DFT results

| crystal | symmetry | method | near-Fermi-level density of states (DOS, window half-width ≈ 0.4 eV) [states/eV per atom] |
|---|---|---|---|
| CoPdP | P4/nmm | AM05 | 0.304 |